Computed values

the gas-phase ion-pair formation e⁻ + WO2(NH2)2 → WO2(NH2)⁺ + NH2⁻ + e⁻ / B2GP-PLYP-D3(BJ)//ωB97X-D3(BJ) (remark: not checked against measurements) / 0 K thermochemical limit for the reaction: 12.17 eV